DFT results

RPBE//rev-vdW-DF2 gives cyclo[CH(SiI)CHCHCHCH]* decomposition to adsorbed cyclopentadienyl and SiI* over Si-terminated tetragonal MoSi2(112) (remark: not checked against measurements; the surface itself rearranges) a reaction energy at infinite separation of the adsorbed species of 0.28 eV.